DFT results

Within r²SCAN+rVV10, the reaction N-W(NtBu)2(NMe2)* + NH3 + NH3 → N-W(NtBu)2(NH2)* + HNMe2 + NH3 (co-reactant's ligand exchange; following N-H* + W(NtBu)2(NMe2)2 → N-W(NtBu)2(NMe2)* + HNMe2; the grafted W is bonded to one NH of the surface) on β-Si3N4(0001) with 6.0 NH2 and 6.0 NH per nm² (1.50 nm² cell) is found to have a H-N distance at the transition state (a bond that the reaction forms, shorter of two) of 1.19 Å, a H-N distance at the transition state (a bond that the reaction forms, longer of two) of 1.34 Å, a TS bond length of the new W-N bond of 2.24 Å, an interatomic N-H distance at the TS for the shorter of two bonds that break of 1.25 Å, a transition-state N-H bond length, longer of the two bonds broken of 1.41 Å and a TS bond length of the scissile W-N bond of 2.19 Å.

The reaction Si-O-H* + Sn(NMe2)4 → Si-O-Sn(NMe2)3* + HNMe2 (next cycle's ligand exchange; following O-H* + SiCl4 → O-SiCl3* + HCl and then O-SiCl3* + H2O → O-SiCl2(OH)* + HCl and then O-SiCl2(OH)* + H2O → O-SiCl(OH)2* + HCl and then O-SiCl(OH)2* + H2O → O-Si(OH)3* + HCl; the grafted Si is bonded to one O of the surface) on α-cristobalite SiO₂(101) with a single-silanol density of 4.9 nm⁻² (in-plane supercell area of 1.63 nm²) was studied in r²SCAN+rVV10, where its TS bond length of the new H-N bond equals 1.38 Å, its TS bond length of the new Sn-O bond equals 2.51 Å, its TS bond length of the scissile O-H bond equals 1.15 Å, its TS bond length of the scissile Sn-N bond equals 2.11 Å and its transition-state ν_imag (lower bound) equals 564 cm^-1.

The reaction O-H* + Ga(NMe2)3 → O-Ga(NMe2)2* + HNMe2 (first ligand exchange) on hydroxylated α-Al₂O₃(0001), with 15.3 bridging OH per nm² (in-plane supercell area of 1.37 nm²) was studied in r²SCAN+rVV10, where its TS bond length of the new H-N bond equals 1.06 Å, its TS bond length of the new Ga-O bond equals 1.96 Å, its TS bond length of the scissile O-H bond equals 1.59 Å and its TS bond length of the scissile Ga-N bond equals 2.06 Å.

Within r²SCAN+rVV10, the reaction Si-H* + SiH3(NiPr2) → Si-SiH3* + HNiPr2 (ligand exchange on a hydrogen-ended surface) on Si0.5Ge0.5(100)-(2×1), with one H on each dimer atom (1.22 nm² cell) (remark: one random arrangement of the alloy) is found to have a d(H–N) at the TS (bond formed) of 1.04 Å, a TS distance between the two Si atoms that become bonded of 2.90 Å, a TS bond length of the Si–H bond that is cleaved of 2.46 Å, a TS bond length of the Si–N bond that is cleaved of 1.90 Å and a lower bound on the magnitude of the imaginary frequency at the transition state of 41 cm^-1.

The reaction Ge-H* + Zr(NMe2)4 → Ge-Zr(NMe2)3* + HNMe2 (ligand exchange on a hydrogen-ended surface) on Ge(100)-(2×1)-H with singly H-terminated dimer atoms (A = 1.28 nm² per surface cell) was studied in r²SCAN+rVV10, where its d(H–N) at the TS (bond formed) equals 1.49 Å, its d(Zr–Ge) at the TS (bond formed) equals 4.42 Å, its TS bond length of the Ge–H bond that is cleaved equals 1.72 Å, its TS bond length of the Zr–N bond that is cleaved equals 2.16 Å and its lower bound on the magnitude of the imaginary frequency at the transition state equals 677 cm^-1.